DFT results

According to r2SCAN, Ca2SiO4 (C2/c) has a field gradient Vzz (Si) of -2.14 ×10²¹ V/m² and a field gradient's asymmetry (Si) of 0.90. According to r2SCAN, Y3IrC4 (C2/m, no. 12) has a reflectance (450 nm) of 40 %, a reflectance (550 nm) of 43 %, a reflectance (633 nm) of 49 % and a reflectance (650 nm) of 50 %. According to r2SCAN, YScAu4Zn2 (R-3m, no. 166) has a field gradient Vzz (Y) of -1.61 ×10²¹ V/m², a field gradient's asymmetry (Y) of 0.00, a field gradient Vzz (Sc) of -0.42 ×10²¹ V/m², a field gradient's asymmetry (Sc) of 0.00, a quadrupole coupling size (Sc) of 2.23 MHz and a highest NQR line (Sc) of 0.478 MHz. According to r²SCAN shifted to the HSE06 gap, Sr3Tc2O7 (I4/mmm, no. 139) has an onset of direct absorption at 1 per μm of 3.27 eV, a calculated onset above band gap of 0.30 eV, an onset of direct absorption at 10 per μm of 3.39 eV, a direct absorption at 589 nm of 0.00 per μm and an efficiency of an ideal solar cell 0.5 μm thick by direct absorption of 2.2 %. According to r2SCAN, YCu6Si2 (P4/mmm, no. 123) has a permittivity at 633 nm (ε1) of -8.9 and a permittivity at 633 nm (ε2) of 12. According to HSE06, Cu4AuSb (F-43m, no. 216) has a calculated band gap with spin-orbit coupling of 0.00 eV. According to r²SCAN+rVV10, C4H8ClLiO2 (P212121, no. 19) has a shear modulus of 7.5 GPa, a Young's modulus of 19.0 GPa, a Poisson ratio of 0.27, a density of 1.44 g/cm³, a hydrostatic bulk modulus of 13.3 GPa and a universal anisotropy index of 0.84. According to r²SCAN+rVV10, Bi4Se5S (C2/m, no. 12) has an electron mass (along b) of 0.14 m_e, an electron mass (at 2° from c) of 0.20 m_e and an electron mass (at 2° from the normal to the bc plane) of 0.68 m_e. According to r2SCAN, Pd5Al6 (Immm, no. 71) has a mean Bader basin volume (Pd) of 23.8 Å³ and a mean Bader basin volume (Al) of 7.5 Å³. At the r2SCAN level, MgAu5Zn2 (Fmm2, no. 42) shows a unscreened plasma energy of free electrons of 7.58 eV, a least unscreened plasma energy over polarisations of 7.26 eV, a plasmonic quality −ε1/ε2 at 633 nm of 2.2, a sunlight absorbed by an opaque piece of 20 %, a daylight through a 10 nm film of 39 % and a width of hyperbolic range of 0.00 eV. According to r2SCAN, Ti3In2Al (P4/mmm) (remark: metallic, and in good metals electrons carry most of the heat) has an electronic thermal conductivity by Wiedemann Franz at 300 K of 33 W/(m K), a bulk over shear modulus of 1.56, a longitudinal sound speed of 5.72 km/s, a transverse sound speed of 3.36 km/s, a mean sound speed of 3.73 km/s, a Debye temperature of 423 K and a minimum lattice thermal conductivity of 1.0 W/(m K). According to r2SCAN, Cd2Ge7O16 (P-4b2, no. 117) has a hole mass (in the ab plane) of 22 m_e and a hole mass (along c) of 7.3 m_e.